Calculated properties

At the LAK on r2SCAN geometries level, an O atom (bonded to 1 In, 1 Ga and 1 Zn; 3.53 Å from the defect) at interstitial H (charge +1; as a hydroxyl; nearest metals Zn at 2.4 Å, Zn at 2.5 Å, In at 2.6 Å, Ga at 2.9 Å and In at 3.0 Å) in amorphous phase of InGaZnO4 (3 K/ps quench) (remark: such values missed their lab check; a learned potential made the glass; includes a lasting rearrangement of the glass) shows a C_Q (e²qQ/h) of ¹⁷O of 4.30 MHz. At the DD-r2SCAN level, As on Si's site in alpha-quartz SiO2 in P3221 (net spin 1 μB at charge 0 and 0 μB at charge -1) (remark: one charge is never the lowest (negative U); such values missed their lab check) shows an emission bandwidth at 0 K for electron capture by a center of charge 0 of 0.76 eV and a full width at half maximum of the emission band at 0 K for hole capture at charge -1 of 0.67 eV.